DFT results

r2SCAN+rVV10 run on LaBi3O9 (P-31m) finished: density = 7.53 g/cm³, energy above competing phases = 174 meV/atom, cohesive energy = 4.29 eV/atom
r2SCAN+rVV10 run on Au (gold) (P6_3/mmc, hexagonal) finished: density = 17.22 g/cm³, energy above competing phases = 104 meV/atom, cohesive energy = 3.71 eV/atom, states at Fermi level = 0.28 per eV per atom [experiment: Au (Fm-3m): cohesive energy 3.9 eV per atom (sublimation energy); Au (fcc, Fm-3m): density 19.32 g/cm³ (273 K)]
r²SCAN run on Zn19Hf3Zr16NbN40 (Cm, monoclinic) finished: density = 6.63 g/cm³, energy above competing phases = 40 meV/atom, cohesive energy = 5.34 eV/atom, states at Fermi level = 0.15 per eV per atom
GGA-PBEsol run on Cu3As (copper(I) arsenide) (P6_3/mmc, hexagonal) finished: density = 8.75 g/cm³, energy above competing phases = 33 meV/atom, states at Fermi level = 0.27 per eV per atom [experiment: Cu3As (cubic, I-43d): density 8 g/cm³]